Calculated properties

LaAuGa [I4_1md]
functional: r2SCAN meta-GGA
volume: 25 Å³/atom

CaMgTi2O6 [P2_1/m]
functional: r2SCAN meta-GGA
volume: 11 Å³/atom

HfTaHg5Te [P4/nmm]
functional: r2SCAN+rVV10
mass density: 12.63 g cm⁻³
E_coh per atom: 2.84 eV atom⁻¹
density of states at the Fermi level: 0.35 per eV per atom

LiCuH3 [Pm-3m]
functional: DFT (PBEsol)
electron-phonon-coupling-weighted log-average phonon energy: 56.2 meV
London penetration depth λ_L in the clean limit: 40 nm
superconducting coherence length in the clean limit: 40 nm
relative width of the superconducting gap distribution on the Fermi surface: 21 %
electron–phonon coupling constant times mean square phonon energy: 5238 meV²

K2(NO3)(N3) [Amm2]
functional: HSE06 hybrid DFT
calculated direct band gap: 3.48 eV

ThRhP [P6_3/mmc]
functional: r2SCAN meta-GGA
mass density: 10.28 g cm⁻³
E_coh per atom: 6.37 eV atom⁻¹
density of states at the Fermi level: 0.34 per eV per atom

Ag2FeGaTe4 [P-4m2]
functional: r2SCAN+rVV10
energy relative to competing phases: 56 meV per atom

Dy2CuP2 [P6_3/mmc]
functional: PBEsol, quasi-harmonic to first order
average linear thermal expansion coefficient from 300 to 1000 K calculated with PBEsol: 9.9 ×10⁻⁶ K⁻¹
direction-averaged linear CTE at 300 K from PBEsol: 9.3 ×10⁻⁶ K⁻¹
PBEsol Grüneisen parameter γ at 300 K: 1.48
(∂P/∂T)_V at 300 K from PBEsol: 3.03 MPa/K

IrAsS [Pca2_1]
functional: r2SCAN+rVV10
magnetic moment: 0.0 Bohr magnetons per atom

InGaS2 [P-1]
functional: r2SCAN meta-GGA
mass density: 4.33 g cm⁻³
energy relative to competing phases: 50 meV per atom
E_coh per atom: 3.48 eV atom⁻¹

Nb2SeSI2 [Imm2]
functional: r2SCAN+rVV10
volume: 26 Å³/atom

AsTeCl [C2/m]
functional: r2SCAN+rVV10
volume: 27 Å³/atom

WO3 (tungstia) [P6mm]
functional: r2SCAN meta-GGA
mass density: 6.34 g cm⁻³
energy relative to competing phases: 19 meV per atom
E_coh per atom: 6.42 eV atom⁻¹
experimental value: WO3 (P21/c): density = 7.16 g/cm³ (specific gravity), cohesive energy = 2439.8 kJ/mol, or 6.3217 eV per atom (standard enthalpy of atomisation at 298 K)

CaRhGeH [P4/nmm]
functional: r2SCAN meta-GGA
mass density: 5.57 g cm⁻³
E_coh per atom: 4.20 eV atom⁻¹
density of states at the Fermi level: 0.188 per eV per atom

Na7LiO4 [P4_2/mmc]
functional: r2SCAN meta-GGA
mass density: 2.44 g cm⁻³
E_coh per atom: 3.10 eV atom⁻¹

ZnIn2SnTe4 [P3m1]
functional: HSE06 hybrid DFT
calculated direct band gap: 0.53 eV

Sr2(BH4)I3 [P3m1]
functional: r2SCAN meta-GGA
magnetic moment: 0.0 Bohr magnetons per atom

TlGaBi [P63/mmc]
functional: r2SCAN meta-GGA
magnetic moment: 0.0 Bohr magnetons per atom

KMn2PSe [I4mm]
functional: r2SCAN+rVV10
magnetic moment: 0.0 Bohr magnetons per atom

CsTlI2F4 [R-3m]
functional: r2SCAN meta-GGA
magnetic moment: 0.0 Bohr magnetons per atom

galena (lead monosulfide)
functional: HSE06 hybrid DFT
calculated direct band gap: 0.80 eV
experimental value: smallest direct gap = 0.41 eV (rocksalt, 300 K)

NdYSbTe3 [P4/nmm]
functional: r2SCAN+rVV10
remark: 4f moments left out
magnetic moment: 0.0 Bohr magnetons per atom

HfRe2O9 [P-4m2]
functional: HSE06, on the structure from r2SCAN, of the electrons alone, at long wavelengths
refractive index from the HSE06 hybrid functional: 1.712
optical birefringence from the HSE06 hybrid functional: 0.081

CsNaBe2Cl6 [P1]
functional: HSE06 hybrid DFT
calculated direct band gap: 6.95 eV